DFT results

Q: What does r2SCAN+rVV10 with HSE06 band edges give for a cubic PbTe(111)/orthorhombic InS(010) junction?
A: The valence offset (film less substrate) is 0.79 eV.

Q: What does r2SCAN+rVV10 give for the face-centered cubic Al(100)/orthorhombic YF3(010) interface (remark: this method failed a lab check: work of separation)?
A: The work of separation is 0.22 J/m².

Task: estimate the r2SCAN+rVV10 with HSE06 band edges result for a film of monoclinic MoO2(10-1) on hexagonal AlN(11-20) (remark: this method failed a lab check: a barrier's change between two metals on one substrate).
Answer: electron barrier 3.49 eV and hole barrier 2.16 eV

Q: What does r2SCAN+rVV10 give for the cubic LaRh2(100)/tetragonal Sr2ZnN2(001) interface?
A: The shortest distance across is 1.96 Å and the interface dipole is 2.28 eV.

Task: estimate the r2SCAN+rVV10 result for R-3m RbLuO2(10-11) on P42/mbc SeO2(100).
Answer: work of separation 0.73 J/m², shortest distance across 1.72 Å and interface dipole -4.11 eV

Task: estimate the a dielectric-dependent hybrid + spin-orbit coupling result for the BaZrO3/Ba0.5Pb0.5Zr0.5Sn0.5O3 heterojunction on BaZrO3(001) (remark: this method failed a lab check: barrier for electrons).
Answer: electron barrier from the first layer into the second -0.208 eV

Q: What does r2SCAN+rVV10 with HSE06 band edges give for a film of cubic LaSe(100) on cubic GaSb(100) (remark: this method failed a lab check: a barrier's change between two metals on one substrate)?
A: The electron barrier is 0.23 eV and the hole barrier is 0.39 eV.

Task: estimate the r²SCAN result for the LaRh2/c-BN(110) interface.
Answer: interface energy 3.37 J/m²